DFT results

Crystal  Method  Remark  Thermodynamic threshold (T = 0 K) [eV]
the gas-phase dissociative electron attachment e⁻ + ScH(OMe)2 → ScH(OMe)⁻ + OCH3  CCSD(T)//ωB97X-D3(BJ)  not checked against measurements; spin-contaminated  4.50
dissociative electron attachment to gas-phase TaOCl yielding Cl⁻ and TaO  r2SCAN-D4//ωB97X-D3(BJ)  not checked against measurements; a ground state's spin is unsure; lacks the spin-orbit correction  1.19